Calculated properties

Q: What does HSE06@PBE give for cadmium sulfide (CdS) (Cmc21, no. 36)?
A: The calculated band gap is 2.11 eV.
Experimentally, CdS (phase not stated) has a band gap of 2.5 eV (macroscopic crystal).